We ran r2SCAN+rVV10 on the etch step (*N)2(*NH)Si(NH2) + HF(g) → (*N)2SiF(NH2)···*NH2 (HF adding across the Si-N back bond (to *NH)) on a-Si3N4 (NH2 areal density = 4.3 nm⁻², NH areal density = 4.3 nm⁻²) (at the Si that starts bonded to N at 1.71, N at 1.71, N at 1.81 and N at 1.85 Å, 1.16 nm² cell) (remark: one patch of a glass that a learned potential made; one site of one small amorphous model; the surface is metastable, as it has a lower form) and found that its zero-point energy term ΔZPE in the reaction barrier from the adsorbed state is 0.07 eV, its transition-state ZPVE relative to that of the separated reactants is 0.13 eV and its ΔE_ZPE of adsorption into the pre-reaction state is 0.06 eV. When the isolated neutral H–V diatomic system (ΔE = E_pair − ΣE_atom, lowest electronic state identified) is calculated with scalar-relativistic CCSD(T) (remark: not checked against measurements), the two-body interaction energy at 0.05 Å separation is 4681.0 eV, the two-body interaction energy at 0.07 Å separation is 2981.1 eV, the two-body interaction energy at 0.1 Å separation is 1775.7 eV, the two-body interaction energy at 0.125 Å separation is 1258.2 eV, the two-body interaction energy at 0.15 Å separation is 939.8 eV and the two-body interaction energy at 0.2 Å separation is 578.1 eV. We ran DFT-r2SCAN on O at the coincidence interface of Cu(111) with Ti-terminated TiN(111) (one solute atom per 0.66 nm², matched at 4:3 surface cells, rotated by 30°, TiN strained by -2.4% and -2.4%) (remark: not checked against measurements; an idealized interface, with no sites tried inside the TiN; the conductor would break within itself first) and found that its fracture-surface segregation energy of an interstitial solute relative to bulk Cu, solute on the TiN side (negative if bound) is -5.59 eV. We ran r2SCAN+rVV10 on a surface Al atom (bonded to 3 O, and to C of the adsorbate; 0.4 Å above the adsorbate-free surface's top heavy atom; one of 3 alike) beside intact adsorbed AlMe3 on pristine α-Al2O3(0001) (θ = 0.73 nm⁻²) (remark: at best metastable, as a reacted form is lower) and found that its min. Al-O bond distance is 1.71 Å, its largest bond length d(Al–O) is 1.78 Å and its substrate–adsorbate bond distance d(Al–C) is 2.13 Å. When CH2C adsorbed on Si-terminated PtSi(011) (axes b < a < c) is calculated with rev-vdW-DF2 (remark: the surface itself rearranges), the Bader charge on the adsorbate (net) is -1.22 e, the work-function difference between the surface with and without the adsorbate, one adsorbate per 1.58 nm² is -0.25 eV and the highest adsorbate normal-mode frequency (harmonic approximation) is 3093 1/cm. We ran DFT-r2SCAN on CaCdPb in P-62m, no. 189 (r2SCAN-optimized geometry) and found that its ballistic-limit conductance per cross-sectional area, current crossing the (0001) plane is 0.106 ×10¹⁵ S/m², its ballistic-limit conductance per cross-sectional area, current crossing the (10-10) plane is 0.133 ×10¹⁵ S/m², its ballistic-limit conductance per cross-sectional area, current crossing the (11-20) plane is 0.132 ×10¹⁵ S/m² and its ballistic-limit conductance per cross-sectional area, current crossing the (10-11) plane is 0.124 ×10¹⁵ S/m². We ran r2SCAN-D4//ωB97X-D3(BJ) on the gas-phase dissociative ionization e⁻ + SbCl3(OH2) → SbCl2(OH2)⁺ + Cl + 2 e⁻ (remark: not checked against measurements) and found that its thermochemical threshold E_th(0 K) is 10.62 eV. When a shorted capacitor of polar (Pca21) Hf0.5Zr0.5O2 (001) between Si-ended CoSi2(001) electrodes (16 cation planes thick, ordered alloy, fluorite-type CoSi2 strained to fit the film, abrupt single-domain model, polarization counted from cubic fluorite) is calculated with TASK on r2SCAN+rVV10 geometries (remark: not checked against measurements; the electrode is strained by up to 5.1%), the electric field in the film perpendicular to the interfaces (positive in the polarisation direction) is 0.0 MV/cm. We ran optB88-vdW//rev-vdW-DF2 on the reaction 2 Al(CH3CH(CH2)CH3)3(g) + 1/2 [RhCl(CO)2]2(g) → RhAl(s) + Al(CH3CH(CH2)CH3)2Cl(g) + 4 CH3C(CH2)CH3(g) + 2 CO(g) + 2 H2(g) (remark: this method missed its lab check, putting depositions too far uphill) and found that its reaction energy (electronic) is 1.17 eV, its Gibbs free energy of reaction at 200 °C and 1 bar partial pressure of each gas is -4.05 eV, its Gibbs free energy of reaction at 300 °C and 1 bar partial pressure of each gas is -4.99 eV and its Gibbs free energy of reaction at 400 °C and 1 bar partial pressure of each gas is -5.93 eV. When the reaction Hf(NMe2)4 → HfC8H24N4(H)* (in which the surface's O-H bond parts, with what it took from the surface in brackets; Hf(NMe2)4 = tetrakis(dimethylamido)hafnium) at a full inhibitor layer of ethanethiol (bound by EtSH + OH* → C2H5S* + H2O; 3.3 per nm²) on amorphous HfO2 surface with an OH density of 6.7 nm⁻² (in-plane cell area 1.19 nm², pressure of the gas 10 Pa) is calculated with transition-state theory on optB88-vdW//r2SCAN+rVV10 (remark: not checked against measurements; an unconfirmed saddle; one patch of a glass that a learned potential made; the product can fall back, so it assumes a further step that takes 1 s; with estimated vibrations), the log10 of the net rate per site in s⁻¹ at 150 °C, ignoring competing reactions is -3.6, the log10 of the net rate per site in s⁻¹ at 250 °C, ignoring competing reactions is -6.9 and the log10 of the net rate per site in s⁻¹ at 350 °C, ignoring competing reactions is -9.1. We ran r2SCAN+rVV10 on a shorted capacitor of polar (Pca21) ZrO2 (111) between W-ended WN(0001) electrodes (6 cation planes thick, NiAs-type WN strained to fit the film, abrupt single-domain model, polarization counted from cubic fluorite, at the interface that the polarization points away from) (remark: not checked against measurements) and found that its distance along the interface normal from the film's last cations to the 1st electrode layer is 2.86 Å, its buckling of the interfacial electrode plane is 0.24 Å, its Bader charge per unit area of the electrode half nearer the interface is 2.45 e/nm², its mean O Bader charge (outermost O sites of the film) is -1.28 e and its maximum protrusion of film oxygen beyond the film's outermost cations is 1.24 Å. When the gas-phase reaction GaCl2(SH) → GaCl2 + SH is calculated with PBE0-D3(BJ) (remark: not checked against measurements), the enthalpy of bond dissociation at 298 K is 330.2 kJ mol⁻¹ and the reaction entropy ΔS_r (298 K, 1 bar) is 149 J/(mol K). We ran rev-vdW-DF2 on Ni(cyclo[CCHCHCHCH])(NO)/Ni(111) (remark: a ligand is bound by another atom than usual) and found that its nearest-neighbour distance from adsorbate Ni to surface Ni is 2.43 Å, its closest C(ads)–Ni(surf) contact is 1.98 Å, its closest N(ads)–Ni(surf) contact is 1.83 Å, its intramolecular Ni–C bond length of the adsorbed species is 1.89 Å, its r_max(C–C), adsorbate-internal bonds is 1.48 Å and its intramolecular Ni–O bond length of the adsorbed species is 1.92 Å. When PCl3 adsorbed on dried amorphous SiO2, with strained, exposed Si and 1.4 free OH per nm² (1.45 nm² cell) is calculated with transition-state theory on r2SCAN+rVV10 (remark: not checked against measurements; one patch of a glass that a learned potential made; the slab has a lower form), the Arrhenius activation energy for molecular desorption (250 °C) is 0.48 eV, the log₁₀ of the Arrhenius prefactor for desorption of the intact molecule, in s⁻¹, at 250 °C is 16.1, the log10 of the molecular desorption rate constant in s⁻¹ at 150 °C is 10.3, the log10 of the molecular desorption rate constant in s⁻¹ at 250 °C is 11.4, the log10 of the molecular desorption rate constant in s⁻¹ at 350 °C is 12.1 and the log10 of the molecular desorption rate constant in s⁻¹ at 450 °C is 12.6. We ran PBEsol on HSE06 geometries on the model's only O atom bonded to two Si and one Al in the amorphous Al2O3 in a stack of amorphous Si3N4 capped with amorphous Al2O3 (remark: atoms' shifts narrowly missed their lab check; one small model of the interface) and found that its initial-state O 1s binding energy minus the mean value inside amorphous Al2O3 is 1.76 eV. We ran RPBE ΔSCF on r2SCAN+rVV10 geometries on an N atom (in C6H16N, which has no bond to the surface; bonded to H and 3 C; donating an H bond to O) of reacted NEt3 (turned into C6H16N (with H from the slab, with no bond to the surface)) on O-terminated TiN(111) (1 ML of O on the sites of the next N layer, with H on one third of the O atoms) (θ = 1.08 nm⁻²) (remark: its lab check passed, but had no case like this; an idealized termination; other products may be lower; the hole is probably overscreened in this small cell; a charge-transfer final state, so the main line may lie higher) and found that its nitrogen 1s electron binding energy below the Fermi level after calibration against a single experimental peak is 402.65 eV and its N 1s binding energy shift relative to the substrate peak is 5.43 eV.